DFT results

With SevenNet-l3i5 (machine-learned potential), we obtain for CoCu in No. 221 an elastic constant C11 of 91.13 GPa, an elastic constant C12 of 164.7 GPa and an elastic constant C44 of 101.4 GPa. Calculations on C14H14N4O4 in No. 2 (P = 2 GPa) with HSEsol yield a theoretical energy gap of 3.03 eV. With r2SCAN, we obtain for Ir7Sn in No. 225 (+2.4% uniaxial deformation along [110]) a theoretical density of 20.22 g/cm^3, an average nearest-neighbor distance of 2.753 Å, a minimum distance from Ir to its nearest neighbors of 2.753 Å, a distance from iridium to the furthest atom in its first coordination sphere of 2.826 Å and a mean lateral strain ε_lat of -0.625 %. With BLYP, we obtain for BaGaCuS3 in Cmcm (remark: doubtful: it includes the strain energy of another functional's geometry) a heat of formation of -1.00 eV/atom. With HSE06, we obtain for ordered Ge0.75Sn0.25Se0.5Te0.5 in No. 99 (-0.8% uniaxial deformation along [110]) a mean lateral strain ε_lat of 0.034 %. With PET-OMat-S (machine-learned potential), we obtain for ordered LiIn0.5Ga0.5Te2 in No. 121 a compression modulus of 26 GPa. Calculations on double perovskite Ba2MnMoO6 in No. 225 with vdW-DF-cx yield a net magnetic moment μ of 0.35 μ_B/atom. Calculations on Y5LiIn4 in No. 123 (P = 1 GPa) with PBEsol yield a theoretical energy gap of 0.00 eV. With LDA, we obtain for SbN9 in No. 148 a theoretical energy gap of 2.81 eV. With rev-vdW-DF2, we obtain for gray arsenic (+2.4% (0001) biaxial strain, out-of-plane dimension fixed) a theoretical energy gap of 0.00 eV. As measured, unstrained As (grey amorphous) has a band gap of 1.2 eV (300 K). With PET-OMat-S (machine-learned potential), we obtain for Mn4SiC2As in P-6m2 (remark: not the ground state) a heat of formation of -0.12 eV/atom. Calculations on MgCr2TaO6 in No. 146 with CHGNet 0.3.0 (machine-learned potential) (remark: without LO-TO splitting) yield a maximum zone-center phonon frequency (no LO-TO splitting) of 617 cm-1.